Mg2AuGa3 (Pmm2) | PET-OMat-S (machine-learned potential) (remark: doubtful: it relaxed to a cell whose proportions differ from the given one's by over 8%; without LO-TO splitting) | top zone-centre optical mode 220 cm⁻¹
rhombohedral perovskite CsGeCl3 | HSE06 | calculated minimum direct band gap 3.076 eV